Calculated properties

r2SCAN predicts that Si3GeSn2 (No. 119) (biaxially strained by +1% in the (001) plane) has a strain normal to the (001) plane of -0.796 %.
r2SCAN gives TaNbCu3Al3 (No. 99) (biaxially strained by -1.5% in the (001) plane) a strain normal to the (001) plane of 1.685 %.
r2SCAN predicts that AlBP2 (No. 115) (biaxially strained by +0.5% in the (001) plane) has a strain normal to the (001) plane of -0.289 %.
r2SCAN gives Ni2CuSn (No. 139) (biaxially strained by +1% in the (001) plane) a strain normal to the (001) plane of -1.804 %.
r2SCAN predicts that Cu2ZnGeTe4 (I-4) (-0.5% biaxial strain in the (001) plane) has a strain normal to the (001) plane of 0.553 %.
HSE06 predicts that ScAlN2 (P4/mmm) (-2.4% biaxial strain in the (001) plane) has a strain normal to the (001) plane of 1.754 %.
r2SCAN gives LaPtSi (No. 109) (biaxially strained by -0.5% in the (001) plane) a strain normal to the (001) plane of 0.470 %.
r2SCAN predicts that MgFePt2 (No. 123) (biaxially strained by +0.5% in the (001) plane) has a strain normal to the (001) plane of -0.484 %.
r2SCAN gives AgHg2GaTe4 (I-42m) (+1.2% biaxial strain in the (001) plane) a strain normal to the (001) plane of -1.668 %.
r2SCAN predicts that Ba2MgF6 (No. 139) (biaxially strained by -0.75% in the (001) plane) has a strain normal to the (001) plane of 0.762 %.
r2SCAN predicts that Cd3HgTl4Cl4 (No. 121) (biaxially strained by -1.2% in the (001) plane) has a strain normal to the (001) plane of 1.193 %.
r2SCAN predicts that WPtAg (No. 129) (biaxially strained by +1.2% in the (001) plane) has a strain normal to the (001) plane of -1.171 %.